Calculated properties

formula  space group  system  method  remark  result
Ti3FeAl3Si2  P31m  neutral Si vacancy, 27-atom cell  HSE  -  density of states within about 0.4 eV of the Fermi level 0.490 states/eV per atom
VMo₈  No. 139  -  TASK  -  density of states within about 0.4 eV of the Fermi level 0.560 states/eV per atom
TiNbAl₂  No. 119  Si_Al defect (site 1 of 2), 1 of 18 replaced  BEEF-vdW  -  density of states within about 0.4 eV of the Fermi level 0.676 states/eV per atom
Sc₃Pd₁₂Sb  No. 123  neutral Cᵢ defect, calculated in a cell of 32 atoms  GGA-PBEsol  -  density of states within about 0.4 eV of the Fermi level 0.386 states/eV per atom
AlB₂  No. 191  Ge_Al defect, 1 of 8 replaced  r2SCAN+D3(BJ)  -  density of states within about 0.4 eV of the Fermi level 0.116 states/eV per atom
Sc₃FeC₃  No. 63  -  N12  -  density of states within about 0.4 eV of the Fermi level 0.642 states/eV per atom; spin polarisation near the Fermi level 0.77 %; largest spin moment on one atom 0.378 μB
Sc3CAs  Cmcm  La substituting for Sc (14-fold site), 16.7% La  GGA-PBEsol  -  density of states within about 0.4 eV of the Fermi level 0.789 states/eV per atom
MgSc3S  Pm-3m  -  HISS  -  density of states within about 0.4 eV of the Fermi level 0.551 states/eV per atom
Si₃C₄  No. 44  N_C defect (site 6 of 8), N doping level: 6.25%  LDA  -  density of states within about 0.4 eV of the Fermi level 0.101 states/eV per atom
VPd₃Au₁₂  No. 123  neutral vanadium self-interstitial, calculated in a cell of 32 atoms  r2SCAN+D3(BJ)  doubtful: the average over energy may be far from the value at the Fermi level itself, and can even change the other way  density of states within about 0.4 eV of the Fermi level 0.396 states/eV per atom
Mg₇In₂Ga₂  No. 12  Pb_In defect, 1 of 6 replaced  r2SCAN+SOC  -  density of states within about 0.4 eV of the Fermi level 0.340 states/eV per atom
hexagonal GdH₃  No. 165  neutral V_H defect (5-fold site), calculated in a cell of 24 atoms  r²SCAN  -  density of states within about 0.4 eV of the Fermi level 0.063 states/eV per atom; net spin moment of the cell 42.97 μB; largest spin moment on one atom 6.848 μB
CoPd5  R32  -  HSE  -  density of states within about 0.4 eV of the Fermi level 0.627 states/eV per atom; spin polarisation near the Fermi level -49.63 %; largest spin moment on one atom 2.597 μB
Ta₂IrRu₅Si₄  No. 139  -  rev-vdW-DF2  -  density of states within about 0.4 eV of the Fermi level 0.514 states/eV per atom; energy of mixing from TaRu3Si2 and TaIr3Si2 in the P4/mmm structure -3.426 meV/atom
TaNb₅Co₇  No. 160  Sn_Nb defect (site 5 of 5), Sn doping level: 20%  BLYP  -  density of states within about 0.4 eV of the Fermi level 1.407 states/eV per atom; spin polarisation near the Fermi level -15.64 %; net spin moment of the cell 3.532 μB; largest spin moment on one atom 0.888 μB
La₂Ir₄AlSn₃  No. 115  -  r2SCAN+SOC  -  density of states within about 0.4 eV of the Fermi level 0.571 states/eV per atom
A15 Ta₃Sn  -  -  GGA-PBEsol  -  density of states within about 0.4 eV of the Fermi level 1.005 states/eV per atom
WTi₂SiC₄  No. 6  -  MN15-L  -  density of states within about 0.4 eV of the Fermi level 0.312 states/eV per atom
B11 TiAu  -  Sc_Au defect, 1 of 16 replaced  LDA  -  density of states within about 0.4 eV of the Fermi level 0.778 states/eV per atom
Y₃Zr₂N₄  No. 164  W_Zr defect, 1 of 8 replaced  HSE  -  density of states within about 0.4 eV of the Fermi level 0.286 states/eV per atom
CuAg₃Si₂Se₆  No. 1  -  GGA-PBEsol  -  density of states within about 0.4 eV of the Fermi level 0.157 states/eV per atom; energy of mixing from Cu2SiSe3 and Ag2SiSe3 in the Cm structure 4.981 meV/atom
Tl₂WCl₄Br₂  No. 12  neutral V_Tl defect, calculated in a cell of 36 atoms  mBEEF  -  density of states within about 0.4 eV of the Fermi level 0.833 states/eV per atom
Ti₁₃Nb₃  No. 38  Mo_Ti defect (site 1 of 7), 1 of 26 replaced  HSE  -  density of states within about 0.4 eV of the Fermi level 0.811 states/eV per atom
L12 AuCu3  Pm-3m  Si substituting for Au, 1 in 8  HSE  -  density of states within about 0.4 eV of the Fermi level 0.229 states/eV per atom